DFT results

We ran LAK on Sn4GaS8 in F-43m, No. 216 and found that its density of states within about 0.4 eV of the Fermi level is 0.471 states/eV per atom.

When TiCoIrPt in P4222, No. 93 is calculated with DFT-PBEsol, the density of states within about 0.4 eV of the Fermi level is 1.034 states/eV per atom, the spin polarisation near the Fermi level is -41.82 % and the largest spin moment on one atom is 1.432 μB.

When FePt4Pd in P4/mmm, No. 123 (120-degree spiral spin configuration) is calculated with DFT (LDA), the density of states within about 0.4 eV of the Fermi level is 1.345 states/eV per atom, the largest spin moment on one atom is 2.528 μB and the energy relative to the parallel start is 77.12 meV per Fe atom.

We ran hybrid DFT (HSE06) on AgInSe2 in R3m, No. 160 and found that its density of states within about 0.4 eV of the Fermi level is 0.081 states/eV per atom.

When La3FeAl2O9 in Cmmm, No. 65 (+0.8% strain applied along the [010] axis) is calculated with DFT-PBEsol, the density of states within about 0.4 eV of the Fermi level is 0.209 states/eV per atom, the spin polarisation near the Fermi level is -77.36 % and the largest spin moment on one atom is 1.052 μB.

When Ni3Au4 in I4/mmm, No. 139 (nonmagnetic calculation) is calculated with mBEEF, the density of states within about 0.4 eV of the Fermi level is 1.129 states/eV per atom.

We ran rev-vdW-DF2 on Hf4ZrSe8Te2 in P3m1, No. 156 (at p = 6 GPa) and found that its density of states within about 0.4 eV of the Fermi level is 0.223 states/eV per atom.

When In2BiS4 in Imma, No. 74 (+1.5% strain applied along the [010] axis) is calculated with DFT (r2SCAN) (remark: doubtful: the average over energy may be far from the value at the Fermi level itself, and can even change the other way), the density of states within about 0.4 eV of the Fermi level is 0.254 states/eV per atom.

We ran r2SCAN+rVV10 on TaMo3Se8 in P-6m2, No. 187 (biaxial ε∥ = -1.6%, (0001) plane) and found that its density of states within about 0.4 eV of the Fermi level is 0.212 states/eV per atom.

When Au3Ni5 in I-4m2, No. 119 (FM state) is calculated with vdW-DF-C09, the density of states within about 0.4 eV of the Fermi level is 1.505 states/eV per atom, the spin polarisation near the Fermi level is -51.27 % and the largest spin moment on one atom is 0.521 μB.

We ran hybrid DFT (HSE06) on CoCu11 in C2/m (+1.5% biaxial strain in the (010) plane) and found that its density of states within about 0.4 eV of the Fermi level is 0.232 states/eV per atom, its spin polarisation near the Fermi level is -4.78 % and its largest spin moment on one atom is 2.000 μB.

We ran DFT (r2SCAN) on Cu2ZnPbS4 in Ama2, No. 40 and found that its density of states within about 0.4 eV of the Fermi level is 0.360 states/eV per atom.

When Sr2Fe3O5 in Cmmm, No. 65 (FM state) is calculated with DFT (r2SCAN), the density of states within about 0.4 eV of the Fermi level is 0.257 states/eV per atom, the spin polarisation near the Fermi level is -55.91 % and the largest spin moment on one atom is 3.503 μB.

When Al6N3P2As in Pmm2, No. 25 (at p = 4 GPa) is calculated with hybrid DFT (HSE06), the density of states within about 0.4 eV of the Fermi level is 0.079 states/eV per atom.

We ran DFT (r2SCAN) on Rb2CrCl2Br2 in I4/mmm, No. 139 (ferromagnetic (001) planes stacked antiferromagnetically) and found that its density of states within about 0.4 eV of the Fermi level is 0.136 states/eV per atom and its largest spin moment on one atom is 3.588 μB.

We ran r2SCAN-L on TiW in P42/mmc, No. 131 and found that its density of states within about 0.4 eV of the Fermi level is 1.328 states/eV per atom.

We ran MS-PBEl on La3Cr2N6 in I4/mmm, No. 139 (ferromagnetic (100) planes stacked antiferromagnetically) and found that its density of states within about 0.4 eV of the Fermi level is 0.458 states/eV per atom.

When TaV5O12 in C2/m, No. 12 is calculated with DFT (r2SCAN), the density of states within about 0.4 eV of the Fermi level is 0.355 states/eV per atom, the spin polarisation near the Fermi level is 99.94 % and the largest spin moment on one atom is 1.331 μB.

We ran rev-vdW-DF2 on W2Zr2Se3Te5 in P3m1 (on the lattice of W2Mo2Se3Te5) and found that its density of states within about 0.4 eV of the Fermi level is 0.517 states/eV per atom.

We ran GFN1-xTB (tight binding) on GeSi4C2 in R3m (+1.5% biaxial strain in the (0001) plane) and found that its density of states within about 0.4 eV of the Fermi level is 0.151 states/eV per atom.

We ran DFT (r2SCAN) on Y5Ti3N8 in R-3m, No. 166 (with the lattice vectors of Y5Zr3N8) and found that its density of states within about 0.4 eV of the Fermi level is 0.323 states/eV per atom.

We ran optB88-vdW on Ga2Al5N4Bi3 in R3m, No. 160 and found that its density of states within about 0.4 eV of the Fermi level is 0.215 states/eV per atom.

We ran hybrid DFT (HSE06) on Cu3Mo13 in Amm2, No. 38 (+2.25% shear, axes [100] and [001]) and found that its density of states within about 0.4 eV of the Fermi level is 0.585 states/eV per atom.

We ran TM on MnCo2Ni9 in P4/mmm, No. 123 and found that its density of states within about 0.4 eV of the Fermi level is 1.061 states/eV per atom, its spin polarisation near the Fermi level is -61.73 % and its largest spin moment on one atom is 3.339 μB.

When ScTi3Bi2P2 in P3m1, No. 156 (P3m1 ordering, 24% unlike pairs) is calculated with DFT-PBEsol (remark: doubtful: a label or description may not fit the structure that was computed), the density of states within about 0.4 eV of the Fermi level is 0.644 states/eV per atom.

When Ru2Co3Si10 in R-3m, No. 166 (at p = 2.5 GPa) is calculated with AM05, the density of states within about 0.4 eV of the Fermi level is 0.352 states/eV per atom.

When CoPd3Pt3 in R3m (no spin) is calculated with DFT-PBEsol, the density of states within about 0.4 eV of the Fermi level is 1.772 states/eV per atom.

When Pt9AuSn2 in P4/mmm, No. 123 is calculated with hybrid DFT (HSE06), the density of states within about 0.4 eV of the Fermi level is 0.612 states/eV per atom.

We ran DFT (r2SCAN) on Cu2CoS3 in Pmmn (+0.5% uniaxial strain along [001]) and found that its density of states within about 0.4 eV of the Fermi level is 0.587 states/eV per atom.

When CrN in I4/mmm, No. 139 is calculated with PBEsol+SOC, the density of states within about 0.4 eV of the Fermi level is 0.798 states/eV per atom, the largest spin moment on one atom is 2.131 μB and the largest orbital moment on one atom, in size is 0.031 μB. In experiments on CrN (phase not stated), the ordered moment is 2.36 μB (for Cr, 4.2 K, low-temperature distorted phase, neutron diffraction).

We ran DFT-PBEsol on Cd5SnSe4Te2 in Pmm2, No. 25 and found that its density of states within about 0.4 eV of the Fermi level is 0.327 states/eV per atom.

When Ta4CoNi3Si4 in Pmm2 is calculated with HISS, the density of states within about 0.4 eV of the Fermi level is 0.290 states/eV per atom.